Relaxed structures from a DFT study of C2H5 adsorbed on Rh(111) precovered with 1.9 (MeCp) per nm²

They can include metastable forms and reference structures, such as a clean host or a free molecule. Learned potentials proposed many of the starting structures, and made any amorphous part.

A slab (C20H26Rh100), relaxed in rev-vdW-DF2 with the first 50 atoms held:
146
Lattice="13.4753 0 0 -6.7377 11.67 0 0 0 25" pbc="T T F"
Rh 0 1.556 6
Rh 2.695 1.556 6
Rh 5.39 1.556 6
Rh 8.085 1.556 6
Rh 10.78 1.556 6
Rh -1.347 3.89 6
Rh 1.348 3.89 6
Rh 4.043 3.89 6
Rh 6.738 3.89 6
Rh 9.433 3.89 6
Rh -2.695 6.224 6
Rh 0 6.224 6
Rh 2.695 6.224 6
Rh 5.39 6.224 6
Rh 8.085 6.224 6
Rh -4.043 8.558 6
Rh -1.347 8.558 6
Rh 1.348 8.558 6
Rh 4.043 8.558 6
Rh 6.738 8.558 6
Rh -5.39 10.892 6
Rh -2.695 10.892 6
Rh 0 10.892 6
Rh 2.695 10.892 6
Rh 5.39 10.892 6
Rh 1.348 0.778 8.2
Rh 4.043 0.778 8.2
Rh 6.738 0.778 8.2
Rh 9.433 0.778 8.2
Rh 12.128 0.778 8.2
Rh 0 3.112 8.2
Rh 2.695 3.112 8.2
Rh 5.39 3.112 8.2
Rh 8.085 3.112 8.2
Rh 10.78 3.112 8.2
Rh -1.347 5.446 8.2
Rh 1.348 5.446 8.2
Rh 4.043 5.446 8.2
Rh 6.738 5.446 8.2
Rh 9.433 5.446 8.2
Rh -2.695 7.78 8.2
Rh 0 7.78 8.2
Rh 2.695 7.78 8.2
Rh 5.39 7.78 8.2
Rh 8.085 7.78 8.2
Rh -4.043 10.114 8.2
Rh -1.347 10.114 8.2
Rh 1.348 10.114 8.2
Rh 4.043 10.114 8.2
Rh 6.738 10.114 8.2
Rh 0.001 4.667 10.343
Rh 2.7 9.338 10.348
Rh 0 -0.001 10.376
Rh 5.384 0.015 10.379
Rh 8.089 0.019 10.373
Rh -1.334 2.323 10.373
Rh 1.338 2.329 10.38
Rh 4.046 2.321 10.38
Rh 6.74 2.333 10.373
Rh 9.427 2.332 10.385
Rh 2.704 4.671 10.373
Rh 5.399 4.662 10.358
Rh 8.08 4.669 10.378
Rh 10.773 4.675 10.378
Rh -4.042 6.999 10.376
Rh -1.365 6.993 10.374
Rh 1.356 6.994 10.361
Rh 4.042 6.996 10.371
Rh 6.747 7.005 10.365
Rh -5.379 9.337 10.391
Rh -2.712 9.331 10.372
Rh -0.008 9.337 10.36
Rh 5.398 9.345 10.387
Rh -4.052 11.665 10.36
Rh 4.06 11.664 10.368
Rh 2.704 1.568 12.511
Rh 10.767 1.556 12.501
Rh -1.324 3.904 12.509
Rh 1.344 3.909 12.518
Rh 4.022 3.902 12.507
Rh 9.463 3.874 12.501
Rh 0.019 6.219 12.505
Rh 5.383 6.218 12.514
Rh 6.707 8.54 12.499
Rh -1.319 8.576 12.501
Rh 1.35 8.556 12.517
Rh 4.019 8.558 12.524
Rh -2.706 10.894 12.513
Rh 0.006 10.857 12.506
Rh 2.691 10.871 12.512
Rh 6.724 3.893 12.592
Rh 8.075 6.217 12.595
Rh -5.385 10.902 12.589
Rh 5.368 1.538 12.726
Rh 8.089 1.546 12.709
Rh 0.003 1.587 12.729
Rh -2.668 6.212 12.726
Rh 2.7 6.227 12.692
Rh -4.032 8.561 12.704
Rh 5.375 10.889 12.717
C 6.717 3.352 14.63
C 8.568 6.458 14.629
C -5.86 11.165 14.63
C 12.043 0.045 14.743
C 0.73 0.962 14.705
C 7.447 1.095 14.739
C 5.538 2.466 14.707
C 7.896 2.459 14.693
C 9.932 5.89 14.706
C 8.74 7.922 14.686
C -3.333 8.23 14.737
C 6.236 10.62 14.698
C 5.961 1.091 14.781
C -0.664 1.315 14.785
C 2.725 6.157 14.786
C -2.575 6.954 14.782
H 2.664 5.084 15.043
H 1.529 1.608 15.078
H 4.575 2.818 15.086
H 8.862 2.794 15.076
H 10.125 4.888 15.097
H 4.879 6.362 15.111
H 1.786 6.641 15.098
H 7.954 8.571 15.068
H 6.01 9.624 15.085
H 8.024 0.266 15.155
H 11.29 2.804 15.175
H 6.707 4.29 15.194
H 7.752 6 15.197
H -0.566 7.648 15.204
H 3.976 7.893 15.213
H -2.919 9.146 15.163
H -5.051 10.686 15.194
H -1.182 10.684 15.217
H 4.298 11.645 15.16
H 4.133 0.087 15.353
H -0.515 3.379 15.405
H -0.782 5.888 15.361
C 3.926 6.814 15.446
C 5.219 0.016 15.526
C -1.183 2.514 15.53
C -1.269 6.861 15.523
H 3.878 6.71 16.549
H 5.404 0.12 16.612
H -1.255 2.282 16.61
H -1.448 6.982 16.608

A slab (C20H26Rh100), relaxed in rev-vdW-DF2 with the first 50 atoms held:
146
Lattice="13.4753 0 0 -6.7377 11.67 0 0 0 25" pbc="T T F"
Rh 0 1.556 6
Rh 2.695 1.556 6
Rh 5.39 1.556 6
Rh 8.085 1.556 6
Rh 10.78 1.556 6
Rh -1.347 3.89 6
Rh 1.348 3.89 6
Rh 4.043 3.89 6
Rh 6.738 3.89 6
Rh 9.433 3.89 6
Rh -2.695 6.224 6
Rh 0 6.224 6
Rh 2.695 6.224 6
Rh 5.39 6.224 6
Rh 8.085 6.224 6
Rh -4.043 8.558 6
Rh -1.347 8.558 6
Rh 1.348 8.558 6
Rh 4.043 8.558 6
Rh 6.738 8.558 6
Rh -5.39 10.892 6
Rh -2.695 10.892 6
Rh 0 10.892 6
Rh 2.695 10.892 6
Rh 5.39 10.892 6
Rh 1.348 0.778 8.2
Rh 4.043 0.778 8.2
Rh 6.738 0.778 8.2
Rh 9.433 0.778 8.2
Rh 12.128 0.778 8.2
Rh 0 3.112 8.2
Rh 2.695 3.112 8.2
Rh 5.39 3.112 8.2
Rh 8.085 3.112 8.2
Rh 10.78 3.112 8.2
Rh -1.347 5.446 8.2
Rh 1.348 5.446 8.2
Rh 4.043 5.446 8.2
Rh 6.738 5.446 8.2
Rh 9.433 5.446 8.2
Rh -2.695 7.78 8.2
Rh 0 7.78 8.2
Rh 2.695 7.78 8.2
Rh 5.39 7.78 8.2
Rh 8.085 7.78 8.2
Rh -4.043 10.114 8.2
Rh -1.347 10.114 8.2
Rh 1.348 10.114 8.2
Rh 4.043 10.114 8.2
Rh 6.738 10.114 8.2
Rh -0.004 9.337 10.348
Rh 5.391 9.337 10.343
Rh 2.697 0.002 10.375
Rh 5.379 0.004 10.384
Rh 8.093 0.002 10.366
Rh 10.773 0.007 10.373
Rh -1.341 2.341 10.385
Rh 1.356 2.328 10.358
Rh 4.036 2.341 10.393
Rh 6.731 2.339 10.368
Rh 9.433 2.343 10.36
Rh -2.693 4.667 10.372
Rh -0.011 4.656 10.38
Rh 2.71 4.655 10.37
Rh 5.391 4.668 10.376
Rh 8.087 4.662 10.376
Rh -4.036 6.999 10.381
Rh -1.365 6.996 10.373
Rh 1.35 6.996 10.361
Rh 4.061 6.993 10.372
Rh 6.734 6.994 10.379
Rh 2.696 9.346 10.365
Rh -5.388 9.351 10.377
Rh -2.699 9.352 10.369
Rh -6.727 11.664 10.375
Rh 5.416 1.539 12.5
Rh 10.779 1.531 12.51
Rh -0.013 1.558 12.509
Rh 8.092 1.551 12.516
Rh 1.351 3.882 12.506
Rh 2.667 6.241 12.5
Rh 0.026 6.251 12.506
Rh 8.084 6.261 12.5
Rh -4.037 8.546 12.503
Rh -1.33 8.568 12.516
Rh 1.345 8.562 12.517
Rh 4.039 8.578 12.507
Rh 6.714 8.571 12.514
Rh 0.012 10.874 12.519
Rh 5.377 10.879 12.515
Rh 2.683 1.558 12.595
Rh 6.746 3.887 12.589
Rh 9.435 3.877 12.59
Rh -1.324 3.88 12.722
Rh 4.034 3.898 12.707
Rh -2.688 6.235 12.712
Rh 5.388 6.256 12.728
Rh -5.418 10.877 12.73
Rh -2.687 10.88 12.715
Rh 2.688 10.896 12.695
C 2.695 1.014 14.633
C 9.91 4.135 14.628
C 6.297 4.188 14.626
C 3.856 0.092 14.7
C 1.498 0.154 14.708
C 4.941 3.608 14.685
C 11.267 3.557 14.704
C 3.976 4.671 14.74
C 10.092 5.603 14.694
C 6.11 5.653 14.705
C -1.977 5.896 14.739
C -3.365 10.409 14.743
C -1.231 4.612 14.779
C 4.705 5.963 14.785
C -4.849 10.439 14.785
C 2.735 10.948 14.789
H 3.697 11.425 15.047
H 4.832 0.393 15.087
H 0.539 0.523 15.08
H 8.225 1.046 15.116
H 11.445 2.547 15.083
H 4.771 2.604 15.069
H 6.883 6.32 15.094
H 9.318 6.27 15.078
H 2.779 9.892 15.099
H 2.705 1.955 15.196
H 7.101 3.709 15.195
H 9.102 3.656 15.191
H 2.976 4.573 15.167
H 0.772 5.3 15.214
H -1.549 6.81 15.158
H 3.103 7.359 15.208
H 8.101 8.378 15.183
H -2.801 9.572 15.16
H 0.607 11.172 15.218
H 0.555 3.531 15.344
H 4.737 8.049 15.365
H 6.765 9.536 15.409
C 1.569 11.664 15.45
C 0.073 4.505 15.522
C 4.136 7.142 15.526
C 7.849 9.392 15.535
H 8.422 0.003 16.552
H -0.108 4.61 16.608
H 4.12 6.926 16.611
H -5.389 9.45 16.614

A slab (C20H26Rh100), relaxed in rev-vdW-DF2 with the first 50 atoms held:
146
Lattice="13.4753 0 0 -6.7377 11.67 0 0 0 25" pbc="T T F"
Rh 0 1.556 6
Rh 2.695 1.556 6
Rh 5.39 1.556 6
Rh 8.085 1.556 6
Rh 10.78 1.556 6
Rh -1.347 3.89 6
Rh 1.348 3.89 6
Rh 4.043 3.89 6
Rh 6.738 3.89 6
Rh 9.433 3.89 6
Rh -2.695 6.224 6
Rh 0 6.224 6
Rh 2.695 6.224 6
Rh 5.39 6.224 6
Rh 8.085 6.224 6
Rh -4.043 8.558 6
Rh -1.347 8.558 6
Rh 1.348 8.558 6
Rh 4.043 8.558 6
Rh 6.738 8.558 6
Rh -5.39 10.892 6
Rh -2.695 10.892 6
Rh 0 10.892 6
Rh 2.695 10.892 6
Rh 5.39 10.892 6
Rh 1.348 0.778 8.2
Rh 4.043 0.778 8.2
Rh 6.738 0.778 8.2
Rh 9.433 0.778 8.2
Rh 12.128 0.778 8.2
Rh 0 3.112 8.2
Rh 2.695 3.112 8.2
Rh 5.39 3.112 8.2
Rh 8.085 3.112 8.2
Rh 10.78 3.112 8.2
Rh -1.347 5.446 8.2
Rh 1.348 5.446 8.2
Rh 4.043 5.446 8.2
Rh 6.738 5.446 8.2
Rh 9.433 5.446 8.2
Rh -2.695 7.78 8.2
Rh 0 7.78 8.2
Rh 2.695 7.78 8.2
Rh 5.39 7.78 8.2
Rh 8.085 7.78 8.2
Rh -4.043 10.114 8.2
Rh -1.347 10.114 8.2
Rh 1.348 10.114 8.2
Rh 4.043 10.114 8.2
Rh 6.738 10.114 8.2
Rh 9.435 2.341 10.348
Rh 2.695 4.669 10.34
Rh -1.339 2.332 10.361
Rh 1.357 2.326 10.366
Rh 4.025 2.325 10.376
Rh 6.734 2.338 10.36
Rh -2.694 4.685 10.363
Rh 0 4.689 10.378
Rh 5.391 4.679 10.369
Rh 8.087 4.691 10.368
Rh -4.04 7.007 10.39
Rh -1.346 7.004 10.379
Rh 1.341 7.004 10.372
Rh 4.058 6.994 10.375
Rh 6.742 7.004 10.38
Rh -5.389 9.335 10.395
Rh -2.696 9.334 10.392
Rh -0.018 9.329 10.367
Rh 2.689 9.337 10.373
Rh 5.402 9.328 10.36
Rh -6.723 11.654 10.371
Rh -4.044 11.665 10.382
Rh -1.358 11.662 10.366
Rh 1.351 11.657 10.365
Rh 4.038 11.658 10.371
Rh -0.023 1.569 12.504
Rh 5.416 1.574 12.504
Rh 8.09 1.561 12.516
Rh 10.776 1.56 12.516
Rh -1.351 3.855 12.505
Rh 1.364 3.898 12.508
Rh 4.025 3.9 12.512
Rh 6.737 3.859 12.505
Rh 9.44 3.874 12.512
Rh 2.693 6.204 12.508
Rh -4.045 8.558 12.493
Rh 1.367 8.578 12.504
Rh 4.018 8.575 12.497
Rh 0.008 10.909 12.514
Rh 5.373 10.889 12.512
Rh -2.678 6.195 12.616
Rh 6.7 8.556 12.624
Rh -2.68 10.924 12.616
Rh 2.703 1.589 12.728
Rh 0.023 6.202 12.723
Rh 5.356 6.21 12.723
Rh 8.091 6.212 12.681
Rh -1.342 8.571 12.687
Rh -5.405 10.894 12.693
Rh 2.694 10.912 12.701
C -2.114 6.485 14.647
C -3.213 11.258 14.648
C 1.182 0.004 14.715
C 1.885 1.299 14.735
C 6.039 5.621 14.722
C 7.512 5.685 14.703
C 0.184 7.065 14.729
C 7.884 7.074 14.681
C 6.661 7.908 14.652
C -1.989 7.959 14.681
C -0.595 8.317 14.708
C -4.558 10.639 14.686
C 3.305 1.056 14.756
C -0.729 5.951 14.753
C 5.516 6.963 14.757
C 2.743 10.933 14.791
H 5.315 1.822 15.062
H 1.422 2.204 15.135
H -1.06 3.827 15.07
H 5.502 4.757 15.118
H 8.135 4.878 15.094
H 1.199 7.021 15.129
H 8.834 7.444 15.064
H 3.804 8.263 15.078
H -2.777 8.603 15.069
H -0.205 9.255 15.108
H -4.727 9.636 15.075
H 1.997 10.178 15.098
H 3.744 10.551 15.059
H -6.567 11.555 15.11
H 8.247 1.032 15.158
H 9.998 1.342 15.207
H -2.901 5.992 15.232
H 6.621 8.834 15.242
H -2.396 10.819 15.236
H 4.01 2.994 15.393
H 0.609 4.378 15.383
H 3.504 6.535 15.404
C 9.22 0.602 15.46
C 4.293 1.934 15.469
C -0.451 4.66 15.469
C 4.253 7.338 15.479
H 4.328 1.655 16.54
H -0.7 4.772 16.542
H 4.476 7.512 16.549
H 9.206 0.492 16.563

A slab (C20H26Rh100), relaxed in rev-vdW-DF2 with the first 50 atoms held:
146
Lattice="13.4753 0 0 -6.7377 11.67 0 0 0 25" pbc="T T F"
Rh 0 1.556 6
Rh 2.695 1.556 6
Rh 5.39 1.556 6
Rh 8.085 1.556 6
Rh 10.78 1.556 6
Rh -1.347 3.89 6
Rh 1.348 3.89 6
Rh 4.043 3.89 6
Rh 6.738 3.89 6
Rh 9.433 3.89 6
Rh -2.695 6.224 6
Rh 0 6.224 6
Rh 2.695 6.224 6
Rh 5.39 6.224 6
Rh 8.085 6.224 6
Rh -4.043 8.558 6
Rh -1.347 8.558 6
Rh 1.348 8.558 6
Rh 4.043 8.558 6
Rh 6.738 8.558 6
Rh -5.39 10.892 6
Rh -2.695 10.892 6
Rh 0 10.892 6
Rh 2.695 10.892 6
Rh 5.39 10.892 6
Rh 1.348 0.778 8.2
Rh 4.043 0.778 8.2
Rh 6.738 0.778 8.2
Rh 9.433 0.778 8.2
Rh 12.128 0.778 8.2
Rh 0 3.112 8.2
Rh 2.695 3.112 8.2
Rh 5.39 3.112 8.2
Rh 8.085 3.112 8.2
Rh 10.78 3.112 8.2
Rh -1.347 5.446 8.2
Rh 1.348 5.446 8.2
Rh 4.043 5.446 8.2
Rh 6.738 5.446 8.2
Rh 9.433 5.446 8.2
Rh -2.695 7.78 8.2
Rh 0 7.78 8.2
Rh 2.695 7.78 8.2
Rh 5.39 7.78 8.2
Rh 8.085 7.78 8.2
Rh -4.043 10.114 8.2
Rh -1.347 10.114 8.2
Rh 1.348 10.114 8.2
Rh 4.043 10.114 8.2
Rh 6.738 10.114 8.2
Rh 8.07 -0.001 10.38
Rh -1.335 2.327 10.369
Rh 1.33 2.324 10.376
Rh 4.037 2.329 10.355
Rh 6.739 2.346 10.366
Rh 9.437 2.335 10.368
Rh 0.001 4.676 10.352
Rh 2.696 4.675 10.37
Rh 5.403 4.666 10.361
Rh 8.086 4.669 10.375
Rh 10.773 4.665 10.366
Rh -1.35 7.014 10.376
Rh 1.357 7.006 10.385
Rh 4.04 6.995 10.372
Rh 6.748 7.003 10.376
Rh 9.416 6.995 10.379
Rh -5.386 9.348 10.373
Rh -2.685 9.326 10.367
Rh 0 9.334 10.378
Rh 2.686 9.331 10.363
Rh 5.389 9.335 10.371
Rh -6.736 11.668 10.373
Rh -4.049 11.656 10.378
Rh -1.336 11.661 10.369
Rh 4.046 11.664 10.363
Rh 8.083 1.547 12.503
Rh 2.72 1.571 12.504
Rh 5.379 1.563 12.513
Rh 10.769 1.573 12.506
Rh -1.343 3.894 12.518
Rh 1.34 3.902 12.513
Rh 4.032 3.874 12.507
Rh -2.68 6.225 12.506
Rh 0 6.193 12.51
Rh 5.373 6.234 12.498
Rh 6.743 8.541 12.508
Rh -4.05 8.559 12.51
Rh 4.037 8.554 12.518
Rh -2.706 10.901 12.505
Rh 2.716 10.904 12.504
Rh 9.446 3.885 12.612
Rh 1.359 8.564 12.607
Rh 5.376 10.877 12.599
Rh 0 1.573 12.729
Rh 6.72 3.876 12.685
Rh 2.711 6.213 12.681
Rh 8.099 6.229 12.745
Rh -1.36 8.549 12.685
Rh -5.381 10.89 12.705
Rh 0.011 10.913 12.729
C 8.908 4.132 14.644
C 0.815 8.877 14.637
C 5.849 11.12 14.634
C 12.736 0.918 14.709
C 7.547 3.553 14.68
C 6.581 4.617 14.72
C -0.535 8.276 14.679
C -1.515 9.33 14.709
C 0.624 10.346 14.75
C -0.791 10.616 14.735
C 7.223 10.571 14.693
C -5.317 11.662 14.739
C 0.657 1.267 14.786
C 8.732 5.603 14.763
C 7.323 5.893 14.753
C 2.754 6.043 14.773
H 7.347 2.543 15.042
H 2.99 4.987 14.991
H 2.656 11.046 15.03
H 11.939 1.564 15.085
H 5.568 4.514 15.113
H 1.714 6.217 15.093
H -2.713 6.286 15.067
H -0.703 7.266 15.059
H -2.526 9.227 15.104
H 7.431 9.566 15.065
H -1.239 11.527 15.141
H 2.22 2.698 15.225
H 9.715 3.651 15.212
H 4.773 6.708 15.25
H 6.9 6.804 15.18
H 3.601 8.023 15.213
H 1.617 8.419 15.223
H 5.043 10.623 15.185
H -4.309 11.594 15.156
H 8.148 0.584 15.421
H 0.567 3.348 15.378
H -3.966 7.511 15.418
C 1.192 2.456 15.537
C 9.75 6.44 15.482
C 3.731 6.962 15.492
C 1.648 11.182 15.464
H 9.779 6.147 16.549
H 1.698 10.874 16.526
H 1.209 2.233 16.621
H 3.614 6.887 16.591
